Simulation summary

Formula & Space group & System & Functional & Remark & Result \\
\hline
W(110), with half a layer of O in threefold hollows (2×1) & - & Mo atom (in ClMoO2; bonded to 2 O and Cl, and to O and W of the surface) of the adsorbed product of the step MoO2Cl2 → MoO2Cl* + Cl*, coverage 0.88 per nm² & r2SCAN on r2SCAN+rVV10 geometries & the product may have lower forms & Q$_{Bader}$ of Mo (ground state) 1.91 e; q$_{Bader}$(Mo) with the core hole (hole charge included) 1.48 e; extra electrons in the adsorbate's Bader volumes with the core hole relative to the ground state (overestimate of charge transfer) 1.19 \\
ordered Hf$_{0.5}$Zr$_{0.5}$O$_{2}$ & Pc, no. 7 & rhodium dopant on a hafnium site, polar orthorhombic phase, Hf and Zr in alternate (001) planes, charge +1, spin 1, about C1 symmetry, nucleus: Zr with 7 O at 2.06 to 2.28 Å, 3.64 Å from the atom with the most spin & DD-PBE0 on HSE06 geometries & hardly checked against measurements for such a metal; the isotropic part lacks core polarization & Zr-91 spin-dipolar hyperfine constant A$_{dip}$ (A∥ = A$_{iso}$ + 2A_dip) -1.03 MHz \\
PtAl$_{2}$ (platinum dialuminide) & Fm$\bar{3}$m, no. 225 & magnesium dopant on an aluminum site & RPBE on r2SCAN geometries & not checked against measurements & heat of solution of magnesium (references: bulk Mg and bulk Al) 0.47 eV \\
indium gallium oxide (amorphous, 1 In per 2 Ga) & - & O atom (bonded to 1 In and 2 Ga; 3.81 Å from the defect) at an O vacancy (charge +2; the missing O was bonded to 1 In and 2 Ga; nearest metals Ga at 2.0 Å, Ga at 2.1 Å, In at 2.2 Å, Ga at 3.3 Å and Ga at 3.5 Å) & r²SCAN & such values missed their lab check; a learned potential made the glass & C_Q(¹⁷O) 4.90 MHz; electric-field-gradient (EFG) asymmetry η 0.47 \\